Computed values

formula  space group  theory  remark  alloy formation enthalpy from the R3 parent compounds Sc2InAlO6 and Y2InAlO6 [meV atom⁻¹]
YScInAlO6  R3  hybrid DFT (HSE06)  doubtful: it includes the strain energy of another functional's geometry  19.14